{"compound": "RuHOF3 on the (0001) surface of ruthenium", "method": "rev-vdW-DF2", "Ru–O bond distance in the adsorbate [Å]": 2.06}